Simulation summary

1. gaseous RuO3F, name: fluorotrioxoruthenium: ωB97X-D3(BJ) largest O-Ru-O angle 120 degrees